Calculated properties

| Crystal | Symmetry | Case | Theory | Formation enthalpy [eV] |
|---|---|---|---|---|
| InAl$_{5}$P$_{2}$Sb$_{4}$ | P1 | O$_{i}^{0}$ center, 36-atom cell, from the pure elements | GGA-PBEsol | -2.75 |
| Ga3Al3AsSb5 | Pm | neutral Sb vacancy (site 5 of 5), 24-atom cell, from the pure elements | PET-MAD-S 1.6 (machine-learned potential) | 3.69 |